Simulation summary

Crystal	Symmetry	Theory	Result
monoclinic Mg2HgCdS4	Pc, no. 7	the study of doping limits (r2SCAN+rVV10, against HSE06's band edges)	p-type doping limit above the VBM 0.45 eV; CBM energy minus n-type Fermi-level pinning energy 0.09 eV; doping limit (lesser of n-type and p-type) 0.09 eV
tetragonal AgZn2InTe4	I-4, no. 82	the study of doping limits (r2SCAN+rVV10, against HSE06's band edges)	p-type doping limit above the VBM 0.26 eV; CBM energy minus n-type Fermi-level pinning energy 0.33 eV
orthorhombic BaCaSn	Pnma, no. 62	the study of doping limits (r2SCAN+rVV10, against HSE06's band edges)	p-type doping limit above the VBM -0.52 eV; CBM energy minus n-type Fermi-level pinning energy -0.86 eV; doping limit (lesser of n-type and p-type) -0.86 eV
rhombohedral NaYTe2	R-3m, no. 166	the study of doping limits (r2SCAN+rVV10, against HSE06's band edges)	p-type doping limit above the VBM -0.03 eV; CBM energy minus n-type Fermi-level pinning energy -0.606 eV
Zn2TiO4	C2/m	the study of doping limits (r2SCAN, against HSE06's band edges)	p-type doping limit above the VBM 1.61 eV; CBM energy minus n-type Fermi-level pinning energy 0.52 eV
orthorhombic Mg2ZnO3	Immm, no. 71	the study of doping limits (r2SCAN, against HSE06's band edges)	p-type doping limit above the VBM 0.29 eV; CBM energy minus n-type Fermi-level pinning energy 0.92 eV
rhombohedral BiSbTeSe2	R3m, no. 160	the study of doping limits (r2SCAN+rVV10, against HSE06's band edges)	p-type doping limit above the VBM -0.06 eV; CBM energy minus n-type Fermi-level pinning energy 0.04 eV
rhombohedral magnesium zirconate	R-3, no. 148	the study of doping limits (r2SCAN, against HSE06's band edges)	p-type doping limit above the VBM 2.26 eV; CBM energy minus n-type Fermi-level pinning energy 0.901 eV
orthorhombic MgAl2SiN4	Pmn21, no. 31	the study of doping limits (r2SCAN+rVV10, against HSE06's band edges)	p-type doping limit above the VBM 1.75 eV; CBM energy minus n-type Fermi-level pinning energy 1.20 eV; higher of the two doping limits, each measured into the gap from its band edge 1.75 eV
YInO3	Ibca	the study of doping limits (r2SCAN, against HSE06's band edges)	p-type doping limit above the VBM 0.80 eV; CBM energy minus n-type Fermi-level pinning energy -0.57 eV
wurtzite zinc oxide	-	the study of doping limits (r2SCAN, against HSE06's band edges)	p-type doping limit above the VBM -0.02 eV; CBM energy minus n-type Fermi-level pinning energy -1.90 eV
orthorhombic In2AlN3	Imm2, no. 44	the study of doping limits (r2SCAN+rVV10, against HSE06's band edges)	p-type doping limit above the VBM 0.14 eV; CBM energy minus n-type Fermi-level pinning energy -2.19 eV
Ag2ZnGeTe4	I-4	the study of doping limits (r2SCAN+rVV10, against HSE06's band edges)	p-type doping limit above the VBM -0.06 eV; CBM energy minus n-type Fermi-level pinning energy 0.43 eV
monoclinic indium gallium zinc oxide	P21/m, no. 11	the study of doping limits (r2SCAN, against HSE06's band edges)	p-type doping limit above the VBM 1.75 eV; CBM energy minus n-type Fermi-level pinning energy -0.40 eV
Cd3BeS4	P-43m	the study of doping limits (r2SCAN+rVV10, against HSE06's band edges)	p-type doping limit above the VBM 0.11 eV
tetragonal Cu2BeSiTe4	I-4, no. 82	the study of doping limits (r2SCAN, against HSE06's band edges)	p-type doping limit above the VBM -0.16 eV; CBM energy minus n-type Fermi-level pinning energy 0.796 eV
cubic gallium phosphide	-	the study of doping limits (r2SCAN, against HSE06's band edges)	p-type doping limit above the VBM -0.82 eV; CBM energy minus n-type Fermi-level pinning energy -0.144 eV
monoclinic CdSiAsP	Cc, no. 9	the study of doping limits (r2SCAN, against HSE06's band edges)	p-type doping limit above the VBM -0.17 eV; CBM energy minus n-type Fermi-level pinning energy 0.11 eV
ZnBeO2	Pna21	the study of doping limits (r2SCAN, against HSE06's band edges)	p-type doping limit above the VBM 0.59 eV; CBM energy minus n-type Fermi-level pinning energy 0.09 eV; doping limit (lesser of n-type and p-type) 0.09 eV
monoclinic lanthanum(III) tungstate	C2/c, no. 15	the study of doping limits (r2SCAN, against HSE06's band edges)	p-type doping limit above the VBM 2.30 eV
orthorhombic CaBi4O9	Cmc21, no. 36	the study of doping limits (r2SCAN, against HSE06's band edges)	p-type doping limit above the VBM 0.89 eV; CBM energy minus n-type Fermi-level pinning energy -0.80 eV
In2Se2S	R3m	the study of doping limits (r2SCAN+rVV10, against HSE06's band edges)	p-type doping limit above the VBM 0.37 eV; CBM energy minus n-type Fermi-level pinning energy -0.36 eV
orthorhombic CdGaSbTe	I212121, no. 24	the study of doping limits (r2SCAN, against HSE06's band edges)	p-type doping limit above the VBM 0.12 eV; CBM energy minus n-type Fermi-level pinning energy -0.076 eV
orthorhombic ordered Mg0.75Zn0.25Se	Pmn21, no. 31	the study of doping limits (r2SCAN+rVV10, against HSE06's band edges)	p-type doping limit above the VBM 0.17 eV; CBM energy minus n-type Fermi-level pinning energy 0.04 eV